DFT results

am-InGaZnO4, In atom (neighbours O at 2.09, 2.12, 2.21, 2.22, 2.24 and 2.25 Å; nearest metal Zn at 2.97 Å; 6.19 Å from the defect) at an O vacancy (charge +1; the missing O was bonded to 2 Ga and 1 Zn; nearest metals Ga at 2.3 Å, Zn at 2.7 Å, Ga at 3.2 Å, Ga at 3.3 Å and Zn at 3.5 Å); LAK on r²SCAN geometries (remark: not checked against measurements; a learned potential made the glass; the isotropic part lacks core polarization; this form is never the stable one in HSE06); isotropic hyperfine parameter a for In-115 27.6 MHz; weakest principal hyperfine coupling to the indium-115 nucleus 26.9 MHz; intermediate-magnitude principal value of the ¹¹⁵In hyperfine tensor 27.2 MHz; principal hyperfine parameter Aii of ¹¹⁵In (largest in magnitude) 28.7 MHz